Calculated properties

Formula  Space group  Case  Method  Calculated bandgap [eV]
Pb7SnS6Se2  P2/m  -1.5% biaxial strain in the (100) plane  PBE0  0.96
Ta2V3W  R-3m  -  LDA (VWN)  0.00